DFT results

HSE06+D3(BJ) gives C₈H₇PO₂ (P2₁) a calculated band-gap energy of 3.51 eV.
SG4 gives zirconium tin carbide MAX phase a near-Fermi-level density of states (DOS, window half-width ≈ 0.2 eV) of 0.402 states/eV per atom.
PBEsol gives Au₄CoGa (Cmmm) a longitudinal sound velocity vl (polycrystalline) of 3.479 km/s, a transverse elastic wave velocity in the polycrystal of 1.288 km/s and a ΘD (elastic) of 174.5 K.
BEEF-vdW predicts that IrNi₃Pt₆Al₂ (P3m1) has a volume of 14.6 A^3/atom.
PBEsol predicts that CuCd2ScTe4 (Aem2) has a hole effective mass mh* harmonically averaged over directions of 0.546 m₀ and a ΔE vs. I4̄2m order of 4.839 meV per atom.
r2SCAN-L gives Ti₅Ru₄Al (P4/mmm) a near-Fermi-level density of states (DOS, window half-width ≈ 0.2 eV) of 0.521 states/eV per atom.
r2SCAN predicts that YScSe₂O₆F₂ (Pm) ((010) biaxial strain, ε∥ = +1.6%, ε⊥ = 0) (remark: doubtful) has an electron band mass of 2.09 m₀.
WC gives Sr₂RhPt₃Si₄ (P4̄m2) a near-Fermi-level density of states (DOS, window half-width ≈ 0.2 eV) of 0.475 states/eV per atom.